Calculated properties

| compound | space group | theory | real part of the dielectric function at 633 nm | dielectric loss factor ε″ at 633 nm wavelength |
|---|---|---|---|---|
| MgPd5Ga | P4/mmm | DFT-r2SCAN | -5.0 | 20 |
| Au₃VTi₄ | P4/mmm | DFT-r2SCAN | -2.5 | 19 |
| Al₃AuCa₃Si₂ | P6̄2m | DFT-r2SCAN | 13 | 28 |
| Ti₂GeSi₃ | Pmmn | DFT-r2SCAN | 11 | 25 |
| Ga₇In₃Zn₂ | P2/m | DFT-r2SCAN | -37 | 27 |
| Zn₇IrLa₂ | P4̄m2 | DFT-r2SCAN | -7.8 | 15 |
| BiAu₆AgBa₂ | C2/m | DFT-r2SCAN | -7.6 | 19 |
| GaZnAgCu | F4̄3m | DFT-r2SCAN | -14 | 27 |
| Bi₂Ag₂Pd₅ | C2/m | DFT-r2SCAN | -6.4 | 19 |
| Cr3Co5 | Cmmm | DFT-r2SCAN | 1.5 | 32 |
| Ba3ScSb2O9 | P-3m1 | DFT-r2SCAN | 3.8 | 1.7 |
| Pt2AgZn | R-3m | DFT-r2SCAN | -7.1 | 13 |
| Ag3ThBr2Cl6 | C2/m | r²SCAN+rVV10 | 3.1 | 0.47 |
| PtTe₅ | Cmmm | r²SCAN+rVV10 | -8.8 | 26 |
| SnIn₄Au₃Ba₂ | P4̄m2 | DFT-r2SCAN | -6.8 | 16 |
| AuSr₄Sb₂ | R3̄m | r²SCAN+rVV10 | 7.7 | 7.2 |
| Pd₂La₂GeP | P6̄m2 | DFT-r2SCAN | 2.5 | 13 |
| Ca2MgZn2 | Immm | DFT-r2SCAN | -14 | 6.8 |
| NbW3Mo4 | Pmmm | DFT-r2SCAN | -1.6 | 24 |
| Ba2AgZn4Si3 | P-4m2 | DFT-r2SCAN | 6.6 | 23 |
| Sn₂Mg₆Sr | P4/mmm | DFT-r2SCAN | -14 | 28 |
| Au₂HfMg | Fm3̄m | DFT-r2SCAN | -5.1 | 8.1 |
| PdRhLa₂Ge₄ | Amm2 | DFT-r2SCAN | 0.86 | 13 |
| In₃CuRh₄ | P4/mmm | DFT-r2SCAN | -1.5 | 21 |